First-principles data

Q: What does r2SCAN give for a neutral oxygen monovacancy in Y6WO12 [R-3] (site 18f at 0.04 0.18 0.89, O-rich)?
A: The E_f (unrelaxed) is 6.70 eV and the change in total magnetic moment is 0.0 μ_B.

Task: estimate the HSE06 result for Na vacancy in NaP [P212121] (site 4a at 0.16 0.33 0.78).
Answer: (0/-1) level relative to the valence band maximum 0.06 eV and (0/-1) level's depth below the conduction band minimum 1.49 eV

Q: What does r2SCAN give for the (001) surface of Ca2Pt2Ge [C2/c] (half a layer of Ge termination above Ca)?
A: The work function Φ is 3.0 eV.

Task: estimate the r2SCAN+rVV10 result for the (103) surface of anti-Ruddlesden-Popper Ba4Bi2O (half a layer of Ba termination above Bi, from the bulk band edges).
Answer: E_vac − E_CBM 1.2 eV